First-principles data

When Cs₂YAgAt₆ (#225) is calculated with r2SCAN+rVV10, the ΔHf is -1.20 eV atom⁻¹. When Sr₂MgIr₄Sn₃ intermetallic (#115) is calculated with r²SCAN, the ΔHf is -0.52 eV atom⁻¹. When zinc arsenide (ZnAs₄) (#14) is calculated with r²SCAN, the ΔHf is -0.06 eV atom⁻¹. When Sb₂AsTe (#166) is calculated with r2SCAN+rVV10, the ΔHf is 0.05 eV atom⁻¹. We ran r2SCAN+rVV10 on C₁₆H₁₀CdCl₂N₁₀S₂ (#2) and found that its ΔHf is 0.03 eV atom⁻¹. We ran r²SCAN on RbAl(SeO4)2 (P-3) and found that its ΔHf is -1.50 eV atom⁻¹. We ran r²SCAN on ScCo3B2 (P6/mmm) and found that its ΔHf is -0.46 eV atom⁻¹. When SrAm2Se4 (I-42d) is calculated with r2SCAN+rVV10, the ΔHf is -1.98 eV atom⁻¹.